Computed values

compound, symmetry, case, functional, remark, result
SiH2Cl2 adsorbed on Si-terminated C54-TiSi2(111) precovered with 4.4 CH3CH(CH3)O per nm², -, 1.36 nm² cell, rev-vdW-DF2, this method missed its lab check on clean surfaces; the surface itself rearranges; the layer rearranges into a lower form than its reference; an adsorbed state may be short-lived; the search may have missed a lower arrangement of the layer; it binds differently on the clean surface, adsorption energy penalty vs. the clean surface (positive = weaker binding) 0.21 eV
self-trapped holes (a peroxide at charge +2) in amorphous Ga-Zn oxide (Ga:Zn = 1:2), -, "Fermi level at the conduction band minimum, against the perfect film", DD-PBE0, "a learned potential made the glass; not checked against measurements, and a related check on crystals missed", standard deviation of the site-resolved formation energy at the valence band maximum (q = +2) 0.56 eV
NaCl-type CaO with 4 Mg substituted for Ca per 16 formula units, -, "one SQS cell, no residual stress, Cm, pseudocubic axes a ≤ b ≤ c, single domain, 0 K, strain held fixed", DFT-LDA, not checked against measurements; seems to include a switch that may be irreversible, "large-signal permittivity along c over ±1 MV/cm 44.8; P_ind (1 MV/cm, c axis, stiffer polarity) 1.97 μC/cm2; stored energy density at 1 MV/cm along c (stiffer field polarity) 0.91 J/cm³; induced polarization at 1 MV/cm in the softer direction along the c axis 5.79 μC/cm2; stored energy density W at E = 1 MV/cm (E ∥ c, softer sense) 0.93 J/cm³"
perovskite BaTiO3 with 2 Nd for Ba and 2 Al for Ti in 8 formula units, -, "one quasi-random cell, stress-free, space group Cm, pseudocubic axes a ≤ b ≤ c", DFT-LDA, the same calculation in PBEsol on the r2SCAN+rVV10 structure missed its lab check, optical dielectric constant ε_opt (E ∥ a) 6.03; b-axis optical permittivity 5.91; ε∞ along c 5.91
hexagonal NbSi2, "P6_222, No. 180", "Re impurity, Δμi ≤ 0 and vacancy E_f ≥ 0 as the only bounds on the rich limits, no limits from other compounds", optB86b-vdW on r²SCAN geometries, the same calculation in r2SCAN missed its lab check, "Q (V_Nb mechanism, equilibrium, Nb-rich, from the most stable site) 8.42 eV; activation energy for Nb-vacancy-mediated diffusion at equilibrium under Si-rich conditions, referenced to the most stable site 6.82 eV"
amorphous InGaZnO4 surface with OH at an areal density of 6.9 nm⁻², -, "N atom (in C12H33HfN4; bonded to 2 C and Hf, and to Ga of the surface) of reacted Hf(NEtMe)4 (turned into C12H33HfN4 (with H from the slab, on Ga and O)), adsorbed at an areal density of 0.43/nm²", PBEsol ΔSCF on r²SCAN+rVV10 geometries, "not checked against measurements; one small patch, and a learned potential made the glass; the surface is metastable, as it has a lower form; other products may be lower", N 1s binding energy shift vs. N bound to 2 C and Hf in gaseous TEMAH 0.35 eV
reactant complex of the gas-phase protolysis SiH(N(CH3)2)(OH)2 + H2O → Si(N(CH3)2)(OH)3 + H2, -, calculated as a singlet, r²SCAN-D4//ωB97X-D3(BJ), not checked against measurements, enthalpy relative to the separated reactants at 298 K -31.6 kJ/mol
cubic Al, "Fm-3m, No. 225", "Co_Al-O_i pair, 108-atom host supercell", PBEsol on rescaled r²SCAN geometries, "not checked against measurements; too high if the lone guest has a lower state with a moment; may not be converged with the k-mesh; only an order of magnitude, with no vibrational entropy", "log₁₀ K_pair at 100 °C (dilute-limit equilibrium ratio of pair concentration to the product of isolated-solute concentrations, all per host atom) 1.7; log₁₀ K_pair at 400 °C (dilute-limit equilibrium ratio of pair concentration to the product of isolated-solute concentrations, all per host atom) 1.5"
"gallium zinc oxide (amorphous, 5 Ga per 1 Zn)", -, "O atom (bonded to 2 Ga and 1 Zn; 2.01 Å from the defect) at interstitial H (charge -1; as a hydroxyl; nearest metals Ga at 2.5 Å, Ga at 2.8 Å, Ga at 2.8 Å, Ga at 2.8 Å and Zn at 3.2 Å)", LAK on r²SCAN geometries, such values missed their lab check; a learned potential made the glass; metals trap two of the electrons, ¹⁷O QCC (C_Q) 3.02 MHz
bixbyite In2O3, "Ia-3, No. 206", "Os_In center, In site type: 6 × O at mean 2.18 Å, spin polarization 3 μB at q = +2 and 2 μB at q = +1", DD-r²SCAN, "such barriers missed their lab check, and real ones can be far lower", "nonradiative electron capture barrier in the Marcus approximation, charge state +2 before capture 0.01 eV"
cubic Au, "Fm-3m, No. 225", "O interstitial at the 60° 1/2⟨110⟩ dislocation, b = 1/2⟨110⟩, ξ ∥ ⟨110⟩, (111) glide plane, defect repeated periodically every 8.7 Å along the line", RPBE on PBEsol geometries, the same calculation in r2SCAN missed its lab check in other metals, "Eb to the dislocation, positive if attractive 0.43 eV"
monoclinic ZrO2, -, "Au_Zr center, overall spin moment 1 μB when the defect charge is -2, 0 μB when it is -3, metastable arrangement when it is -2", r²SCAN + one-dimensional multiphonon theory with HSE06 coupling, "it has rearranged away from the named sites; one vibration describes it poorly; the host also self-traps holes; other routes probably dominate; near or past the s-wave limit, so it only shows fast capture; depends on where the coupling is taken; such values missed their lab check badly, and real capture can be far faster", "direct non-radiative multiphonon capture cross-section for holes at 300 K, defect initially in charge state -3 7e-14 cm²"
substitutional V on the Ru site in amorphous Ru72B28, -, averaged over the different sites, r2SCAN meta-GGA, not checked against measurements; a learned potential made the glass, E_f of the substitutional defect relative to bulk V and bulk Ru -1.21 eV
amorphous In-Ga-Zn oxide (In:Ga:Zn = 5:1:6), -, "In atom (bonded to 6 O; 3.77 Å from the defect) at interstitial H (charge -1; as H on metal; nearest metals In at 1.8 Å, In at 1.9 Å, In at 2.8 Å, Ga at 3.1 Å and In at 3.5 Å)", r2SCAN meta-GGA, "not checked against measurements; a learned potential made the glass; usually not the lowest form at this charge; includes a lasting rearrangement of the glass; without the cell's charged background, about 0.2 eV higher per unit of positive charge; with the core hole its sign may differ", "In 1s BE shift (initial state only) vs. mean In BE of the defect-free film -0.35 eV; In 1s BE shift (initial state only, same atom, defective minus pristine) 0.03 eV"
Si4O5N2 in the amorphous state, -, "reaction Si-O + HCl → Si-Cl + H-O of one molecule with one Si-O bond, for cleavage of one 1.64 Å bond chosen for its low transition- and final-state energies, with attack on Si bound to 3 O and 1 N, the leaving O bridging 2 Si at 94°", r²SCAN on r²SCAN+rVV10 geometries, "barely checked against measurements; a learned potential made the glass; probably about 0.2 eV too low, to judge by coupled cluster on molecules", saddle-point energy (isolated molecule + pristine glass taken as zero) 0.34 eV; activation energy relative to the molecule's lowest-energy state next to the bond 0.53 eV
the reaction HI* → H* + I* on Ir(111) precovered with 2.9 CH2CHCH2 per nm², -, 1.03 nm² cell, RPBE//rev-vdW-DF2, "no saddle, as the path falls straight to the products", "highest energy on the proposed pathway, referenced to products adsorbed on separate slabs 1.28 eV"
ZnO, -, "N_O–Na_Zn, charge -1, spin 1/2, about C3v symmetry, nucleus: O with 3 Zn at 1.91 to 1.92 Å and 1 Na at 2.17 Å, 3.6 Å from the atom with the most spin, mean of 3 alike", r²SCAN on HSE06 geometries, -, oxygen-17 quadrupole coupling constant (QCC) 3.91 MHz; integrated spin magnetization in the atom's Voronoi volume 0.004 electrons
tetragonal Ru2Al3, "I4/mmm, No. 139", "vacancy-mediated manganese diffusion, substitutional on the Ru site, paired with V_Ru", RPBE on r²SCAN geometries, the same calculation in r2SCAN missed its lab check; an upper bound, Q at fixed vacancy concentration 2.96 eV
"indium zinc oxide (amorphous, 1 In per 5 Zn)", -, "O atom (bonded to 1 In and 3 Zn; 2.99 Å from the defect) at an O vacancy holding one H (charge +1; as H on metal; the missing O was bonded to 4 Zn; nearest metals Zn at 1.9 Å, Zn at 2.0 Å, Zn at 2.1 Å, Zn at 3.1 Å and Zn at 3.1 Å)", r2SCAN meta-GGA, such values missed their lab check; a learned potential made the glass, ¹⁷O QCC (C_Q) 2.64 MHz; quadrupolar asymmetry parameter ηQ 0.42
gaseous Al(NMe2)3, -, name: tris(dimethylamido)aluminium, binary-encounter-Bethe (BEB) theory on G0W0 levels//ωB97X-D3(BJ), not checked against measurements, Maxwellian electron-impact ionization rate coefficient at Te = 2 eV 1.1e-15 m³/s; Maxwellian electron-impact ionization rate coefficient at Te = 3 eV 7.4e-15 m³/s; Maxwellian electron-impact ionization rate coefficient at Te = 5 eV 4.3e-14 m³/s; Maxwellian electron-impact ionization rate coefficient at Te = 10 eV 2.1e-13 m³/s
"aqueous cleavage of the Ga-O bond of Ga(OH)2(H2O)-OSn(OH)3 (a cluster model of an oxide of In, Ga, Zn or Sn, such as IGZO or ITO) by HF2⁻", -, "3 extra explicit H2O, [etchant] = 1 M, incoming ligand coordinates to the metal first", LC-ωPBE-D3(BJ)/SMD//B3LYP-D4, "this method missed its lab check; the metal has fewer neighbors than in many solids, so may react far more easily than its film; the metal may hold too few waters; ωB97M-V's barriers on metals are below measured ones; forms with a further bridge, which can be much lower, were left out", "free energy of activation ΔG_act (25 °C, max. rise from reactants or any prior minimum) 34.5 kJ/mol; decadic logarithm of the Eyring–Polanyi rate per bond in s⁻¹ at 25 °C with etchant at 1 mol dm⁻³ 6.7"
"indium zinc oxide (amorphous, 1 In per 3 Zn)", -, "O atom (bonded to 4 Zn; 2.84 Å from the defect) at an O vacancy with one H 2.2 Å away (charge -1; as H on metal; the missing O was bonded to 1 In and 3 Zn; the metals nearest to the vacant site are Zn at 1.6 Å, In at 1.9 Å, Zn at 2.1 Å, Zn at 2.2 Å and Zn at 3.2 Å)", r2SCAN meta-GGA, "such values missed their lab check; a learned potential made the glass; the structure isn't a minimum in HSE06; it may ionize in a larger cell; metals trap two of the electrons, and in HSE06 such forms are almost never as stable as charge +1", ¹⁷O QCC (C_Q) -2.20 MHz; quadrupolar asymmetry parameter ηQ 0.38
clean Ge(001)-(2×1) apart from the reaction site, -, "reaction SiH2Cl* → SiH2* + Cl* (decomposition of an adsorbed fragment; the group's Cl moves to a surface Ge atom that is three or more bonds from its site, and its Si atom bonds to a surface Ge atom that is two bonds from its site) at the two atoms of one dimer (Ge-SiH2Cl and Sn-Cl), periodic surface cell, 2.56 nm²", transition-state theory on RPBE//r²SCAN+rVV10, "r2SCAN+rVV10 missed its lab check on barriers; a higher saddle may lie on the way; a lower path may exist; a state with two lone dangling bonds may have a lower, spin-polarized form; other bonds change too; the reference surface relaxed to a lower form", log10 of k in 1/s for the activated step at a temperature of 300 °C 0.5
reaction 5 MoH2Cp2(g) + 3 SiH3N(CH3)2(g) → Mo5Si3(s) + 10 CpH(g) + 3 CH3NCH2(g) + 6 H2(g), -, -, rev-vdW-DF2, "this method missed its lab check, putting depositions too far uphill", ZPE-uncorrected reaction energy (electronic energies only) 1.85 eV; reaction Gibbs energy at 200 °C with all gaseous species at partial pressures of 1 bar -6.23 eV; reaction Gibbs energy at 300 °C with all gaseous species at partial pressures of 1 bar -7.84 eV; reaction Gibbs energy at 400 °C with all gaseous species at partial pressures of 1 bar -9.42 eV